DFT results

crystal	case	theory	remark	result
bare α-Al2O3(0001)	Cl atom (bonded to Al of the surface) of reacted HCl (split into Cl (on Al) and H (on O)), coverage 0.73 per nm²	PBEsol ΔSCF on r²SCAN+rVV10 geometries	its lab check passed, but had no case like this; other products may be lower	EB(Cl 2p3/2) (adsorbate-free surface E_vac = 0, calibrated to one experimental line) 203.70 eV
amorphous SiO2 with 4.1 OH groups/nm²	Cl atom (in BCl; bonded to B) of the adsorbed product of the step O-H* + O-BCl2* → (O)2BCl* + HCl (earlier: BCl3 binds at O-H and loses Cl as HCl), coverage 0.69 × 10¹⁴ cm⁻²	r²SCAN ΔSCF on r²SCAN+rVV10 geometries	its lab check passed, but had no case like this; one small patch, and a learned potential made the glass; the surface is metastable, as it has a lower form; the product may have lower forms	EB(Cl 2p3/2) (adsorbate-free surface E_vac = 0, calibrated to one experimental line) 205.80 eV
bare Ru(0001)	Cl atom (in Cl3W; bonded to W) of the adsorbed product of the step WCl4* → WCl3* + Cl* (earlier: WCl5 dissociates at its bond to Cl), coverage 0.99 per nm²	r²SCAN ΔSCF on r²SCAN+rVV10 geometries	its lab check passed, but had no case like this; the product may have lower forms	binding energy Eb of the chlorine 2p3/2 level with respect to the Fermi energy after calibration to one experimental line 197.89 eV
clean (-111)-oriented monoclinic HfO2 surface	Cl atom (in Cl2Hf; bonded to Hf) of the adsorbed product of the step HfCl3* → HfCl2* + Cl* (earlier: HfCl4 dissociates at its bond to Cl), coverage 0.76 × 10¹⁴ cm⁻²	r²SCAN ΔSCF on r²SCAN+rVV10 geometries	its lab check passed, but had no case like this; the product may have lower forms	EB(Cl 2p3/2) (adsorbate-free surface E_vac = 0, calibrated to one experimental line) 203.82 eV